{"compound": "CaPtH6", "space_group": "R-3m", "method": "r2SCAN", "mean energy to give off all its H2 [eV per molecule]": 0.62, "mass that it can give off as H2 [%]": 2.51}